Calculated properties

Formula & Symmetry & Method & Result \\
\hline
Na$_{2}$LaNpS$_{4}$ & P2/m, no. 10 & DFT-r2SCAN & EFG asymmetry parameter η at the La site 0.23 \\
Ca$_{3}$YAu$_{4}$ & Im$\bar{3}$m, no. 229 & DFT-r2SCAN & EFG asymmetry parameter η at the Au site 0.00; abs(C$_{Q}$) for Au 92.0 MHz; highest Au NQR frequency 46.0 MHz \\
Ag$_{2}$Au$_{3}$Al$_{2}$ & C2/m, no. 12 & DFT-r2SCAN & EFG asymmetry parameter η at the Ag site 0.15 \\
Co2Rh3Pt4 & C2/m & DFT-r2SCAN & EFG asymmetry parameter η at the Co site 0.27 \\
Sc2NiIr & P4/mmm & DFT-r2SCAN & EFG asymmetry parameter η at the Ir site 0.00; abs(C$_{Q}$) for Ir 137 MHz; highest Ir NQR frequency 68.3 MHz \\
BaPd$_{3}$Pt$_{2}$ & P6/mmm, no. 191 & DFT-r2SCAN & EFG asymmetry parameter η at the Pd site 0.31 \\
ScHfPt$_{2}$ & Cmcm, no. 63 & DFT-r2SCAN & EFG asymmetry parameter η at the Hf site 0.69 \\
MgPd$_{3}$Au$_{3}$ & P6$_{3}$/m, no. 176 & DFT-r2SCAN & EFG asymmetry parameter η at the Pd site 0.36 \\
BaLa & P4/nmm, no. 129 & DFT-r2SCAN & EFG asymmetry parameter η at the Ba site 0.00; EFG asymmetry parameter η at the La site 0.00 \\
LaPd2Au & Pmma & DFT-r2SCAN & EFG asymmetry parameter η at the La site 0.50; principal component of the electric field gradient at the gold site -14.3 ×10²¹ V/m²; EFG asymmetry parameter η at the Au site 0.05 \\
Pt$_{2}$CoGe & Fmmm, no. 69 & DFT-r2SCAN & EFG asymmetry parameter η at the Co site 0.55 \\
EuGe4LaPt2 & Amm2, orthorhombic & DFT-r2SCAN & EFG asymmetry parameter η at the Eu site 0.40 \\
Y4Au2O & P21/m & DFT-r2SCAN & EFG asymmetry parameter η at the O site 0.37 \\
Ca$_{2}$MnPt$_{3}$Si$_{4}$ & P$\bar{4}$m2, no. 115 & DFT-r2SCAN & EFG asymmetry parameter η at the Mn site 0.30 \\
SrCoIrAs2 & I-4m2 & DFT-r2SCAN & EFG asymmetry parameter η at the As site 0.78 \\
TlBiHgTe3 & Cmcm & r²SCAN+rVV10 & EFG asymmetry parameter η at the Tl site 0.07 \\